First-principles data

## RbLaF<sub>4</sub>(11-20) surface (space group R-3m, rhombohedral), 4.2 Å thick film
DFT-LDA results
electron affinity: 1.46 eV